AsH3 adsorbed on the hydroxylated α-Al2O3 (0001) surface (15.3 bridging OH nm⁻²), molecular adsorption, coverage 0.73 nm⁻²; r²SCAN+rVV10; net QTAIM charge of the adsorbate: 0.01 e; adsorption-induced change in vacuum level, ΔE_vac: 0.09 eV
CH3F on the bare p(2×2)-reconstructed Ge(100) surface with buckled dimers, molecular adsorption, coverage 0.78 nm⁻²; r²SCAN+rVV10; net QTAIM charge of the adsorbate: -0.02 e; adsorption-induced change in vacuum level, ΔE_vac: -0.27 eV
AlMe2(OiPr) adsorbed on bare Ti(0001), coverage 0.84 per nm², intact; r²SCAN+rVV10 (remark: the slab's magnetism is unchecked; the slab's magnetism is probably much exaggerated; at best metastable, as a reacted form is lower in r2SCAN+rVV10; some Bader basins are ill defined); net QTAIM charge of the adsorbate: -1.65 e
OH adsorbed on F-precovered Ir(111) with 13.6 F atoms per nm², 1.03 nm² surface supercell; rev-vdW-DF2; net atoms-in-molecules (AIM) charge of the adsorbate: -0.24 e; adsorption-induced work function shift Δφ: -0.18 eV; maximum harmonic vibrational wavenumber of the adsorbate: 2927 1/cm
AlEt3 adsorbed on a free monolayer of MoS2, molecular adsorption, coverage 0.72 nm⁻²; r²SCAN+rVV10; net QTAIM charge of the adsorbate: 0.01 e; adsorption-induced change in vacuum level, ΔE_vac: 0.11 eV
HCO on Ru(0001) precovered with 1.3 ethylbenzene molecules per nm², 1.59 nm² cell, PhEt: ethylbenzene; rev-vdW-DF2 (remark: an adsorbed state may be short-lived); net atoms-in-molecules (AIM) charge of the adsorbate: -0.51 e; adsorption-induced work function shift Δφ: -0.01 eV; maximum harmonic vibrational wavenumber of the adsorbate: 2827 1/cm
WF6 adsorbed on a free monolayer of h-BN, coverage 0.74 per nm², intact; r²SCAN+rVV10; net QTAIM charge of the adsorbate: -0.03 e; adsorption-induced change in vacuum level, ΔE_vac: 0.00 eV
atomic Al adsorbed on Al/Sc-terminated Al3Sc(111); rev-vdW-DF2; net atoms-in-molecules (AIM) charge of the adsorbate: 0.05 e; Δφ on adsorption at 1.16 nm² per adsorbate: -0.06 eV; maximum harmonic vibrational wavenumber of the adsorbate: 213 1/cm
RuO4 on F-terminated monoclinic HfO2(-111), 18.3 F per nm², molecular adsorption, coverage 0.76 nm⁻²; r²SCAN+rVV10 (remark: the surface is metastable, as it has a lower form; a bond of the surface opens); net QTAIM charge of the adsorbate: 0.05 e; adsorption-induced change in vacuum level, ΔE_vac: -0.44 eV
CCC adsorbed on Al/Ir-terminated IrAl(110); rev-vdW-DF2; net atoms-in-molecules (AIM) charge of the adsorbate: -0.88 e; Δφ on adsorption at 1.02 nm² per adsorbate: -0.01 eV; maximum harmonic vibrational wavenumber of the adsorbate: 1507 1/cm
CO2 on bare TiN(111) (Ti termination), molecular adsorption, coverage 1.08 nm⁻²; r²SCAN+rVV10 (remark: the slab's magnetism is unchecked; the slab's magnetism is probably much exaggerated; at best metastable, as a reacted form is lower in r2SCAN+rVV10); net QTAIM charge of the adsorbate: -1.95 e; ΔWF on adsorption: 0.01 eV; size of the Hirshfeld-partitioned spin moment on the adsorbed species: 0.01 Bohr magnetons
Al(C2H5)Cp adsorbed on Al-terminated RuAl(100); rev-vdW-DF2; net atoms-in-molecules (AIM) charge of the adsorbate: -1.10 e; Δφ on adsorption at 1.07 nm² per adsorbate: 0.01 eV; maximum harmonic vibrational wavenumber of the adsorbate: 3072 1/cm
PCl3-adsorbed hydroxylated m-ZrO2 (-111) surface, 4.5 bridging OH groups/nm², molecular adsorption, coverage 0.75 nm⁻²; r²SCAN+rVV10 (remark: at best metastable, as a reacted form is lower in r2SCAN+rVV10); net QTAIM charge of the adsorbate: -0.01 e; adsorption-induced change in vacuum level, ΔE_vac: -0.05 eV
GaEt3 adsorbed on hydroxylated anatase TiO2(001), with 4.7 terminal OH per nm², molecular adsorption, coverage 0.78 nm⁻²; r²SCAN+rVV10 (remark: the real surface's reconstruction is left out); net QTAIM charge of the adsorbate: -0.01 e; adsorption-induced change in vacuum level, ΔE_vac: -0.03 eV
nitrogen adatom on the (110) face of RhAl with both aluminum and rhodium in the terminating layer; rev-vdW-DF2; net atoms-in-molecules (AIM) charge of the adsorbate: -1.73 e; Δφ on adsorption at 1.01 nm² per adsorbate: -0.03 eV; maximum harmonic vibrational wavenumber of the adsorbate: 748 1/cm
hydrogen adatom on oxygen-precovered molybdenum (110) (10.7 × 10¹⁴ O atoms/cm²), 1.12 nm² surface supercell; rev-vdW-DF2 (remark: the layer rearranges into a lower form than its reference; the layer has a lower arrangement that the search missed); net atoms-in-molecules (AIM) charge of the adsorbate: -0.39 e; adsorption-induced work function shift Δφ: 0.07 eV; maximum harmonic vibrational wavenumber of the adsorbate: 1330 1/cm
AlCl3 at the mono-H-terminated Si(111) surface, one H per topmost Si, molecular adsorption, coverage 0.87 nm⁻²; r²SCAN+rVV10; net QTAIM charge of the adsorbate: -0.01 e; adsorption-induced change in vacuum level, ΔE_vac: 0.78 eV
Rh adatom on O/Rh(111) at a precoverage of 11.9 O per nm², 1.01 nm² surface supercell; rev-vdW-DF2; net atoms-in-molecules (AIM) charge of the adsorbate: 0.68 e; adsorption-induced work function shift Δφ: -0.55 eV; maximum harmonic vibrational wavenumber of the adsorbate: 254 1/cm
MoH2Cp adsorbed on Mo/Si-terminated tetragonal MoSi2(110); rev-vdW-DF2; net atoms-in-molecules (AIM) charge of the adsorbate: -0.45 e; Δφ on adsorption at 1.25 nm² per adsorbate: -0.47 eV; maximum harmonic vibrational wavenumber of the adsorbate: 3148 1/cm
Al(C2H5) adsorbed on Al-terminated Al3Ti(110); rev-vdW-DF2; net atoms-in-molecules (AIM) charge of the adsorbate: -0.06 e; Δφ on adsorption at 1.4 nm² per adsorbate: -0.17 eV; maximum harmonic vibrational wavenumber of the adsorbate: 2982 1/cm
Co(CO)3(NO) adsorbate on the (101) surface of α-cristobalite SiO2 bearing 2.4 Me3SiO– and 2.4 OH groups per nm², molecular adsorption, coverage 0.61 nm⁻²; r²SCAN+rVV10 (remark: one of several forms of this termination); net QTAIM charge of the adsorbate: -0.01 e; adsorption-induced change in vacuum level, ΔE_vac: 0.03 eV
BuPO3H2 adsorbed on 4H-SiC(0001), with one OH on each top Si atom, molecular adsorption, coverage 0.56 nm⁻²; r²SCAN+rVV10 (remark: an idealized termination); net QTAIM charge of the adsorbate: 0.03 e; adsorption-induced change in vacuum level, ΔE_vac: -0.18 eV
trimethyl(pyrrolidino)silane adsorbed on Si0.5Ge0.5(100)-(2×1), with one H on each dimer atom, molecular adsorption, coverage 0.82 nm⁻²; r²SCAN+rVV10 (remark: one random arrangement of the alloy); net QTAIM charge of the adsorbate: 0.01 e; adsorption-induced change in vacuum level, ΔE_vac: -0.28 eV
dicobalt hexacarbonyl tert-butylacetylene adsorbed on bare AlN(10-10), molecular adsorption, coverage 0.59 nm⁻²; r²SCAN+rVV10 (remark: at best metastable, as a reacted form is lower in r2SCAN+rVV10); net QTAIM charge of the adsorbate: -1.30 e; adsorption-induced change in vacuum level, ΔE_vac: -0.23 eV
HfCp(NMe2)3 adsorbed on hydroxylated wurtzite ZnO(10-10), with 3.0 terminal OH, 3.0 bridging OH and 3.0 H2O per nm², coverage 0.75 per nm², intact; r²SCAN+rVV10 (remark: at best metastable, as a reacted form is lower in r2SCAN+rVV10); net QTAIM charge of the adsorbate: 0.05 e; adsorption-induced change in vacuum level, ΔE_vac: -0.22 eV
surface-bound TaI2 on aluminum-terminated Al3Ta(110); rev-vdW-DF2; net atoms-in-molecules (AIM) charge of the adsorbate: -0.61 e; Δφ on adsorption at 1.4 nm² per adsorbate: 0.59 eV; maximum harmonic vibrational wavenumber of the adsorbate: 174 1/cm
CHC adsorbate on the Co/Si-terminated CoSi(100) slab with a pre-existing Si adlayer of 13.7 atoms nm⁻², 1.17 nm² surface supercell; rev-vdW-DF2; net atoms-in-molecules (AIM) charge of the adsorbate: -2.05 e; adsorption-induced work function shift Δφ: -0.05 eV; maximum harmonic vibrational wavenumber of the adsorbate: 2976 1/cm
CH2CHCHC on CsCl-type RuSi(110) terminated by both Ru and Si; rev-vdW-DF2; net atoms-in-molecules (AIM) charge of the adsorbate: -1.60 e; Δφ on adsorption at 0.97 nm² per adsorbate: -0.61 eV; maximum harmonic vibrational wavenumber of the adsorbate: 3045 1/cm
HfCp adsorbed on Si-terminated HfSi(210) (axes b < c < a); rev-vdW-DF2; net atoms-in-molecules (AIM) charge of the adsorbate: 0.52 e; Δφ on adsorption at 1.07 nm² per adsorbate: -0.65 eV; maximum harmonic vibrational wavenumber of the adsorbate: 3146 1/cm
BCl3 adsorption complex on clean Al(111), molecular adsorption, coverage 0.91 nm⁻²; r²SCAN+rVV10 (remark: some Bader basins are ill defined); net QTAIM charge of the adsorbate: -1.45 e
hydroxylated rutile SnO2(110) with 4.7 terminal OH and 4.7 bridging OH per nm², with SiH2Cl2 adsorbed, molecular adsorption, coverage 0.78 nm⁻²; r²SCAN+rVV10; net QTAIM charge of the adsorbate: 0.01 e; adsorption-induced change in vacuum level, ΔE_vac: 0.05 eV
surface-bound SiN(CH3)2 on silicon-terminated TaSi2(10-12); rev-vdW-DF2; net atoms-in-molecules (AIM) charge of the adsorbate: -0.10 e; Δφ on adsorption at 1.53 nm² per adsorbate: -0.49 eV; maximum harmonic vibrational wavenumber of the adsorbate: 3013 1/cm